Simulation summary

compound, symmetry, functional, result
Ag1 Co8, "I4/mmm, #139", AM05, density of states within about 0.2 eV of the Fermi level 0.948 states/eV per atom; spin polarisation near the Fermi level -68.13 %; largest spin moment on one atom 1.732 μB
Ni2 Pd4 Ta1 V1, "C222, #21", GGA-PBEsol, formation energy -0.32 eV per atom